First-principles data

Within SCAN+rVV10, BiBa₂I in R-3m, rhombohedral is found to have an enthalpy of formation of -1.61 eV atom⁻¹.
Within DFT (PBEsol), Ru₃Cr₅ in Cmmm, orthorhombic is found to have an enthalpy of formation of 0.17 eV atom⁻¹.
C₈O₄Se₂ in Pca2₁, orthorhombic was studied in rVV10, where its enthalpy of formation equals -0.10 eV atom⁻¹.
Within hybrid DFT (HSE06), SrZn2Au2Al2 in R-3m is found to have an enthalpy of formation of -0.37 eV atom⁻¹.
Within MACE-MPA-0+D3(BJ) (machine-learned potential), CdGePSb in P1, triclinic (P1 configuration, 58% heteroatomic pairs) is found to have an enthalpy of formation of 0.04 eV atom⁻¹.
Within optB86b-vdW, RbSiTe₂ in I4/mcm, tetragonal (remark: doubtful: it includes the strain energy of another functional's geometry) is found to have an enthalpy of formation of -0.40 eV atom⁻¹.
Within DFT (PBEsol), CuNaSe in P6₃/mmc, hexagonal is found to have an enthalpy of formation of -0.60 eV atom⁻¹.
Within MS-B86bl, Os₂As₂TeSe in P-1, triclinic (remark: doubtful: it includes the strain energy of another functional's geometry) is found to have an enthalpy of formation of -0.19 eV atom⁻¹.
Co₄SrP₃ in P4/mmm, tetragonal was studied in MS-PBEl, where its enthalpy of formation equals -0.65 eV atom⁻¹.
PdNi4In in P-6m2 was studied in SevenNet-l3i5 (machine-learned potential), where its enthalpy of formation equals 0.06 eV atom⁻¹.
Within hybrid DFT (HSE06), In₃Zn₂Ag₄Au₃ in P3m1, trigonal is found to have an enthalpy of formation of 0.00 eV atom⁻¹.
Ga₂BaB₂S₇ in R32, rhombohedral was studied in DFT (r2SCAN), where its enthalpy of formation equals -0.86 eV atom⁻¹.